DFT results

insertion channel of the gas-phase GeH$_{2}$ + AlH(CH$_{3}$)$_{2}$ reaction leading to AlH(GeH$_{2}$CH$_{3}$)(CH$_{3}$)
functional: ωB97M-V//ωB97X-D3(BJ)
reaction enthalpy at 298 K: -152.6 kJ/mol
Gibbs energy of reaction at 100 °C and 1 bar: -96.4 kJ/mol
Gibbs energy of reaction at 200 °C and 1 bar: -81.0 kJ/mol
Gibbs energy of reaction at 300 °C and 1 bar: -65.7 kJ/mol
Gibbs energy of reaction at 400 °C and 1 bar: -50.5 kJ/mol